DFT results

Task: estimate the RPBE on rescaled r2SCAN geometries result for a free-standing 1.95 nm thick (100) film of IrAl [Pm-3m] (13 atomic layers, both faces Al-terminated, 300 K, current along [010]) (remark: not checked against measurements; the relaxation wasn't fully converged).
Answer: ballistic conductance per width 10.6 G₀/nm, ballistic conductance per cross-sectional area 0.418 ×10¹⁵ S/m², ratio to the bulk's ballistic conductance per area 1.21, ratio to the bulk's conductivity (at the same constant relaxation time) 0.993 and share of the ballistic conductance in the majority spin channel 59 %

Task: estimate the RPBE on rescaled r2SCAN geometries result for a free-standing (100) slab, 0.71 nm thick, of CoSi2 [Fm-3m] (5 atomic layers, both faces Si-terminated, with 7.1 N atoms/nm² adsorbed in an ordered layer on the top face, 300 K, current along [001]) (remark: not checked against measurements).
Answer: ballistic conductance per width (Fermi level shifted by -0.2 eV) 5.40 G₀/nm, ballistic conductance per width (Fermi level shifted by -0.1 eV) 5.30 G₀/nm, ballistic conductance per width (Fermi level shifted by +0.1 eV) 4.81 G₀/nm and ballistic conductance per width (Fermi level shifted by +0.2 eV) 4.90 G₀/nm

Task: estimate the PBEsol on rescaled r2SCAN geometries result for a free-standing (0001) slab, 1.75 nm thick, of MoP [P-6m2] (11 atomic layers, both faces Mo-terminated, with 5.5 H atoms/nm² adsorbed in an ordered layer on the top face, 300 K, current along [1-100]) (remark: not checked against measurements).
Answer: ballistic conductance per width 13.6 G₀/nm, ballistic conductance per cross-sectional area 0.605 ×10¹⁵ S/m², ratio to the bulk's ballistic conductance per area 0.976, ratio to the bulk's conductivity (at the same constant relaxation time) 0.594 and ratio to the clean film's ballistic conductance (along the same crystal direction) 0.956

Q: What does PBEsol + non-self-consistent spin-orbit coupling on rescaled r2SCAN geometries give for a free-standing (110) slab, 0.67 nm thick, of W [Im-3m] (3 atomic layers, with 7 Cl atoms/nm² adsorbed in an ordered layer on the top face, 300 K, current along [001]) (remark: not checked against measurements; the adsorbed atoms are so close that they probably repel and overlap)?
A: The ballistic conductance per width (Fermi level shifted by -0.2 eV) is 7.79 G₀/nm, the ballistic conductance per width (Fermi level shifted by -0.1 eV) is 7.41 G₀/nm, the ballistic conductance per width (Fermi level shifted by +0.1 eV) is 7.29 G₀/nm and the ballistic conductance per width (Fermi level shifted by +0.2 eV) is 7.69 G₀/nm.

Task: estimate the PBEsol + non-self-consistent spin-orbit coupling on rescaled r2SCAN geometries result for a free-standing (0001) slab, 2.99 nm thick, of Ru [P63/mmc] (14 atomic layers, 300 K, current along [11-20]) (remark: not checked against measurements).
Answer: ballistic conductance per width 57.5 G₀/nm, ballistic conductance per cross-sectional area 1.50 ×10¹⁵ S/m², ratio to the bulk's ballistic conductance per area 1.03 and ratio to the bulk's conductivity (at the same constant relaxation time) 0.924

Task: estimate the RPBE on rescaled r2SCAN geometries result for a free-standing (110) slab, 0.47 nm thick, of Ta [Im-3m] (2 atomic layers, 300 K, current along [1-1-1]) (remark: not checked against measurements).
Answer: ballistic conductance per width 10.5 G₀/nm, ballistic conductance per cross-sectional area 1.72 ×10¹⁵ S/m², ratio to the bulk's ballistic conductance per area 1.02 and ratio to the bulk's conductivity (at the same constant relaxation time) 0.881

Task: estimate the PBEsol on rescaled r2SCAN geometries result for a free-standing (111) slab, 1.76 nm thick, of Rh [Fm-3m] (8 atomic layers, 300 K, current along [10-1]) (remark: not checked against measurements; the relaxation wasn't fully converged; functionals differ widely on its moments).
Answer: ballistic conductance per width (Fermi level shifted by -0.2 eV) 45.9 G₀/nm, ballistic conductance per width (Fermi level shifted by -0.1 eV) 42.2 G₀/nm, ballistic conductance per width (Fermi level shifted by +0.1 eV) 42.3 G₀/nm and ballistic conductance per width (Fermi level shifted by +0.2 eV) 42.1 G₀/nm

Q: What does RPBE on rescaled r2SCAN geometries give for a free-standing 0.67 nm thick (010) film of NiSi [Pnma] (4 atomic layers, with 3.5 H atoms/nm² adsorbed in an ordered layer on the top face, 300 K, current along [001]) (remark: not checked against measurements)?
A: The ballistic conductance per width (Fermi level shifted by -0.2 eV) is 3.34 G₀/nm, the ballistic conductance per width (Fermi level shifted by -0.1 eV) is 2.82 G₀/nm, the ballistic conductance per width (Fermi level shifted by +0.1 eV) is 2.56 G₀/nm and the ballistic conductance per width (Fermi level shifted by +0.2 eV) is 3.61 G₀/nm.